Computed values

DFT-r2SCAN gives non-crystalline In-Sn oxide with In and Sn in a 1:1 molar ratio (remark: a learned potential made the glass; not checked against measurements) a mean Bader partial charge of indium of 1.97 e, a mean Bader partial charge of tin of 2.54 e and a mean Bader partial charge of oxygen of -1.29 e.
r2SCAN+rVV10 predicts that monoclinic (P21/c) HfO2 with In on 6.25% of the cation sites and compensating vacancies on 1.56% of the O sites (stress-free, one quasi-random Hf30In2O63 cell) has a mean In charge state from Bader partitioning, positive for electron loss of 2.00 e, a mean Hf charge state from Bader partitioning, positive for electron loss of 2.72 e and a mean O charge state from Bader partitioning, positive for electron loss of -1.36 e.
r2SCAN+rVV10 predicts that non-polar orthorhombic (Pbcn) HfO2 with In on 12.5% of the cation sites and Ta on 12.5% of the cation sites (stress-free, one quasi-random Hf24In4Ta4O64 cell) has a mean In charge state from Bader partitioning, positive for electron loss of 2.04 e, a mean Hf charge state from Bader partitioning, positive for electron loss of 2.74 e, a mean Ta charge state from Bader partitioning, positive for electron loss of 3.05 e and a mean O charge state from Bader partitioning, positive for electron loss of -1.34 e.